DFT results

Formula	Space group	Case	Functional	Result
BaCaGa2Si2	#194	neutral Va_Ca center, 36-atom host supercell	r²SCAN	average DOS within approximately ±0.4 eV of the Fermi level 0.320 states/eV per atom
Zr5Ge3N	#193	neutral Va_N center, 36-atom host supercell	r²SCAN	average DOS within approximately ±0.4 eV of the Fermi level 0.449 states/eV per atom
FeNiZn2	#99	neutral Ni_Zn center (next to 4 Fe and 8 Zn), 32-atom host supercell	HSE	average DOS within approximately ±0.4 eV of the Fermi level 0.297 states/eV per atom; spin polarization ratio near the Fermi energy -34.92 %; M_tot per cell 28.02 μB; maximum local spin moment 3.187 μB
La5Si2Te	#69	neutral Va_La center (site 2 of 3), 32-atom host supercell	HSE	average DOS within approximately ±0.4 eV of the Fermi level 0.818 states/eV per atom
HfWRuC	#187	neutral W_i center, 32-atom host supercell	GGA-PBEsol	average DOS within approximately ±0.4 eV of the Fermi level 0.545 states/eV per atom
Hf3Co	Cmcm	-	HSE12s	average DOS within approximately ±0.4 eV of the Fermi level 0.823 states/eV per atom
LaHf2Zn9	#166	-	r2SCAN+D3(BJ)-ATM	average DOS within approximately ±0.4 eV of the Fermi level 0.616 states/eV per atom
HfZrCu6	#25	Au_Cu center (site 3 of 4), 1 out of 24	HSE	average DOS within approximately ±0.4 eV of the Fermi level 0.392 states/eV per atom
MgPd14Sb	P4/mmm	-	r2SCAN+SOC	average DOS within approximately ±0.4 eV of the Fermi level 1.074 states/eV per atom
Mg3Y3Zn2Al	#157	neutral Va_Zn center, 27-atom host supercell	r²SCAN	average DOS within approximately ±0.4 eV of the Fermi level 0.655 states/eV per atom
Au3Cu2	#166	Ag_Au center (next to 9 Au and 3 Cu), 1 out of 21	BEEF-vdW	average DOS within approximately ±0.4 eV of the Fermi level 0.306 states/eV per atom
Ba2Sr2Zn	I4/mmm	Ca substituting for Ba, 25% Ca	HSE	average DOS within approximately ±0.4 eV of the Fermi level 0.922 states/eV per atom
AuCu14Zn	Amm2	neutral N interstitial, 48-atom cell	r2SCAN+SOC	average DOS within approximately ±0.4 eV of the Fermi level 0.282 states/eV per atom
PdNiGe	#129	As_Ni center, 1 out of 8	HSE	average DOS within approximately ±0.4 eV of the Fermi level 0.317 states/eV per atom
Pd2AgCuIn	#160	Hg_Ag center, 1 out of 7	r²SCAN	average DOS within approximately ±0.4 eV of the Fermi level 0.442 states/eV per atom
Ti5In3	#65	Sn_In center (next to 4 In and 8 Ti), 1 out of 12	WC	average DOS within approximately ±0.4 eV of the Fermi level 1.250 states/eV per atom